Simulation summary

Formula, Space group, System, Method, Remark, Result
Mn3B2O6, Pnnm, "S substituting for O (site 1 of 2), 1 in 24", r2SCAN+rVV10, not the ground state, total magnetization of the cell 60 μ_B; largest local spin magnetic moment μ_spin 4.413 μ_B
BeZn3Se4, R3m, "Sb substitutional on Se (SbSe) (site 4 of 4), on 1 of 16 sublattice sites", LDA (VWN), "doubtful: the moment doesn't fit the electron count, so bands are partly filled on this k-mesh", total magnetization of the cell 0.555 μ_B; largest local spin magnetic moment μ_spin 0.124 μ_B
Ga3AlP4, P3m1, "Pb substitutional on Al (PbAl) (site 1 of 2), on 1 of 6 sublattice sites", LDA, doubtful, total magnetization of the cell 0.000 μ_B; largest local spin magnetic moment μ_spin 0.000 μ_B
TiBiSe2, P-6m2, "neutral Ti-on-Bi antisite, 36-atom cell", LDA, doubtful, total magnetization of the cell 1.748 μ_B
Rb9BaCu2Sb4, Cm, two solute atoms near each other, r²SCAN, "doubtful: the moment doesn't fit the electron count, so bands are partly filled on this k-mesh", total magnetization of the cell 1.482 μ_B; largest local spin magnetic moment μ_spin 0.086 μ_B
Ge3Si5, P-4m2, "neutral H interstitial defect (H(i)), supercell size: 32 atoms", DD-RSH-CAM, doubtful, total magnetization of the cell 0.250 μ_B; largest local spin magnetic moment μ_spin 0.054 μ_B
InAlAsSb, R3m, "neutral In vacancy defect (VIn) (next to 1 As and 3 Sb), supercell size: 32 atoms", GGA-PBEsol, doubtful, total magnetization of the cell 0.210 μ_B; largest local spin magnetic moment μ_spin 0.022 μ_B
squaric acid (C2HO2), -, "N substitutional on O (NO) (site 4 of 4), on 1 of 16 sublattice sites", rev-vdW-DF2, "doubtful: the moment doesn't fit the electron count, so bands are partly filled on this k-mesh", total magnetization of the cell 0.846 μ_B; largest local spin magnetic moment μ_spin 0.162 μ_B
RbYIn2Cl6, R3, "S substitutional on Cl (SCl) (site 2 of 2), on 1 of 24 sublattice sites", MS-PBEl, -, total magnetization of the cell 1 μ_B; largest local spin magnetic moment μ_spin 0.364 μ_B
RbFeS2O8, P-3, "neutral S interstitial, 36-atom cell", r2SCAN-L, not the ground state, total magnetization of the cell 15 μ_B; largest local spin magnetic moment μ_spin 4.042 μ_B
NpOI, P4/nmm, "Te substitutional on I (TeI), on 1 of 8 sublattice sites", LDA+U, -, total magnetization of the cell 31 μ_B; largest local spin magnetic moment μ_spin 3.373 μ_B
Ga2S2Te, I41md, "Hf substitutional on Ga (HfGa), on 1 of 16 sublattice sites", LDA, "doubtful: the moment doesn't fit the electron count, so bands are partly filled on this k-mesh", total magnetization of the cell 0.764 μ_B; largest local spin magnetic moment μ_spin 0.258 μ_B
AgIn5S4Se4, P-42m, "N substitutional on Se (NSe), on 1 of 8 sublattice sites", GGA-PBEsol, doubtful: the cell isn't fully relaxed, total magnetization of the cell 0.322 μ_B; largest local spin magnetic moment μ_spin 0.051 μ_B
wolframite-type GaTaO4, P2/c, "Zn substituting for Ta, 1 in 4", GGA-PBEsol, -, total magnetization of the cell 3 μ_B; largest local spin magnetic moment μ_spin 0.560 μ_B
Cd6S5Se, P1, "As substitutional on S (AsS) (site 2 of 3), on 1 of 15 sublattice sites", GGA-PBEsol, doubtful, total magnetization of the cell 0.237 μ_B; largest local spin magnetic moment μ_spin 0.063 μ_B
Cd3HgTe4, P3m1, "neutral Cd vacancy defect (VCd) (site 3 of 3), supercell size: 32 atoms", r2SCAN+D3(BJ), "doubtful: the moment doesn't fit the electron count, so bands are partly filled on this k-mesh", total magnetization of the cell 0.556 μ_B; largest local spin magnetic moment μ_spin 0.088 μ_B
Y3MoO6, R-3, "Nb substitutional on Mo (NbMo) (site 2 of 2), on 1 of 4 sublattice sites", r²SCAN, -, total magnetization of the cell 11 μ_B; largest local spin magnetic moment μ_spin 1.986 μ_B
Li2SrAsH, Cmcm, "neutral Sr vacancy defect (VSr), supercell size: 40 atoms", MS-B86bl, "doubtful: the moment doesn't fit the electron count, so bands are partly filled on this k-mesh", total magnetization of the cell 0.713 μ_B; largest local spin magnetic moment μ_spin 0.054 μ_B
lead diselenide, I4/mcm, "vanadium substitutional on Pb, dopant: V, 6.25%", HSE, doubtful, total magnetization of the cell 3 μ_B
Ge2Bi2STe4, R3m, "neutral Ge vacancy (next to 3 Te), 36-atom cell", r²SCAN, doubtful, total magnetization of the cell 0.029 μ_B
Ag3PSe4, Pmn21, "Si substitutional on Se (SiSe) (site 1 of 3), dopant: Si, 12.5%", GGA-PBEsol, doubtful, total magnetization of the cell 0.234 μ_B; largest local spin magnetic moment μ_spin 0.050 μ_B
orthorhombic perovskite lanthanum manganite, -, "neutral Mn on the La site (MnLa), supercell size: 40 atoms", WC, -, total magnetization of the cell 36 μ_B; largest local spin magnetic moment μ_spin 4.569 μ_B
MnHgC4N4S4, P1, "neutral N vacancy, 28-atom cell", GGA-PBEsol, doubtful: it relaxed to a cell whose proportions differ from the given one's by over 8%, total magnetization of the cell 7 μ_B; largest local spin magnetic moment μ_spin 3.849 μ_B
Hf3Zr2S9Se, P3m1, "neutral S vacancy (site 8 of 9), 45-atom cell", r2SCAN+rVV10, doubtful, total magnetization of the cell 0.000 μ_B; largest local spin magnetic moment μ_spin 0.000 μ_B
MgZn6O7, Cm, "neutral Zn vacancy (site 4 of 6), 28-atom cell", BEEF-vdW, -, total magnetization of the cell 1.93 μ_B; largest local spin magnetic moment μ_spin 0.325 μ_B
MgVO2, I41/amd, "Sr substitutional on Mg (Sr(Mg)), on 1 of 8 sublattice sites", HLE17, -, total magnetization of the cell 2.021 μ_B; largest local spin magnetic moment μ_spin 2.704 μ_B
W3MoSe3Te5, P3m1, "Nb substitutional on W (NbW) (next to 6 Se), on 1 of 9 sublattice sites", LDA, doubtful, total magnetization of the cell 0.011 μ_B; largest local spin magnetic moment μ_spin 0.002 μ_B
Sn3PO4F3, P1, "H substitutional on O (HO) (1-fold site), on 1 of 12 sublattice sites", r2SCAN+rVV10, -, total magnetization of the cell 1 μ_B; largest local spin magnetic moment μ_spin 0.046 μ_B
21R-silicon carbide, -, "Bi substitutional on Si (BiSi) (site 2 of 7), dopant: Bi, 4.76%", MGGAC, doubtful, total magnetization of the cell 0.449 μ_B; largest local spin magnetic moment μ_spin 0.042 μ_B
MgBe2N2, P-3m1, "neutral N vacancy defect (VN), supercell size: 45 atoms", r²SCAN, -, total magnetization of the cell 1 μ_B; largest local spin magnetic moment μ_spin 0.077 μ_B
Ba2HFBr2, P-4m2, "Se substituting for Br, 1 in 8", HLE17, -, total magnetization of the cell 1 μ_B; largest local spin magnetic moment μ_spin 0.533 μ_B
MgMn2P2O8F2, P1, "neutral Mn vacancy (site 2 of 2), 30-atom cell", GGA-PBEsol, doubtful: the cell isn't fully relaxed, total magnetization of the cell 9 μ_B; largest local spin magnetic moment μ_spin 2.506 μ_B